First-principles data

Crystal	Space group	Case	Functional	Remark	E_f [eV]
CsH6AsC2Se2	C2/c, No. 15	V_As⁰, 48-atom cell, from the pure elements	PET-OMat-S (machine-learned potential)	-	1.3
GaAl2As2Sb	Imm2, No. 44	V_As⁰, 30-atom cell, from the pure elements	LDA	doubtful: it includes the strain energy of another functional's geometry	3.9